First-principles data

We ran r2SCAN+rVV10 on the band of the Si-O stretch of OH bonded to Si (mixed with the motion of the slab's own bonds; 3 modes per cell) at the reacting site after the step O-H* + HfBr4 → O-HfBr3* + HBr on α-cristobalite SiO2(101) slab bearing 4.9 single silanols (≡Si-OH) per square nanometer of surface (1.6 nm² surface cell) (remark: not checked against measurements; the product may have lower forms) and found that its I_IR per cell (E ⊥ surface) is 48 km/mol.
We ran rev-vdW-DF2 on the band of the antisymmetric Ge-H stretch of GeH2 bonded to two Ge (one mode per cell) at the reacting site after the step Ge2H6(g) → Ge2H5* + H* (at the two atoms of one dimer (bare Si and bare Ge)) on H/Si(001)-(2×1) (fully covered apart from the reacting sites) (2.4 nm² surface cell) (remark: not checked against measurements; the product may have lower forms) and found that its I_IR per cell (E ⊥ surface) is 3.4 km/mol.
We ran PBEsol on the band of the wag of CH2 bonded to two C (mixed with the bend of CH bonded to two C and Ru; C-C stretch of CH bonded to two C and Ru; one mode per cell) at the reacting site after the step N-H* + Ru(EtCp)(dmpd) → N-Ru(EtCp)* + Hdmpd (dmpd = 2,4-dimethylpentadienyl) on β-Si3N4(0001) with 6.0 NH2/nm² and 6.0 NH/nm² (1.5 nm² surface cell) (remark: not checked against measurements; the product may have lower forms; rough, from few k-points) and found that its in-plane IR intensity per cell (x + y) is 5.7 km/mol.
We ran PBEsol on the band of the antisymmetric W-Cl stretch of Cl bonded to Mo and W (one mode per cell) at the reacting site before the step WCl4* → WCl3* + Cl* (earlier: WCl5 dissociates at its bond to Cl) on bare Mo(110) (1.1 nm² cell) (remark: not checked against measurements) and found that its I_IR per cell (E ⊥ surface) is 0.1 km/mol.
When the band of the bend of OH bonded to Ga (mixed with the bend of OH bonded to two Zn; one mode per cell) at the reacting site before the step O-AlCl2* + H2O → O-AlCl(OH)* + HCl (earlier: AlCl3 monomer binds at O-H and loses Cl as HCl) on a-InGaZnO4 with 6.9 surface OH sites per nm² (1.2 nm² surface cell) is calculated with PBEsol (remark: not checked against measurements; one small patch, and a learned potential made the glass), the I_IR per cell (E ⊥ surface) is 2.6 km/mol.
When the band of the torsion of OH bonded to Hf (mixed with the motion of the slab's own bonds; one mode per cell) at the reacting site before the step O-H* + Si(nPr)Cl3 → O-Si(nPr)Cl2* + HCl on hydroxylated (-111) surface of monoclinic HfO2 with 2.3 terminal OH/nm² and 2.3 bridging OH/nm² (1.3 nm² surface cell) is calculated with PBEsol (remark: not checked against measurements; less sure, as it couples to atoms that were held), the I_IR per cell (E ⊥ surface) is 29 km/mol.
When the band of the bend of SiH bonded to three Ru (2 modes per cell) at the reacting site after the step SiH3* → SiH2* + H* (earlier: SiH4 dissociates at its bond to H) on bare ruthenium (0001) substrate (1.0 nm² surface cell) is calculated with PBEsol (remark: not checked against measurements; other bonds also changed, which the equation doesn't show; the product may have lower forms), the I_IR per cell (E ⊥ surface) is 0.0 km/mol.